DFT results

TiSn2S6, isolated sheet / RPBE / calculated band gap 0.67 eV
SnSi4Ge5 in Cm / LAK / calculated band gap 0.80 eV
rhombohedral Mg3ZnO4 in R-3m / GW (G0W0@PBE) / calculated band gap 5.12 eV
monoclinic P4S5 in P2_1/m, +3.6% shear strain between [100] and [010] / PBE0@PBE / calculated band gap 3.85 eV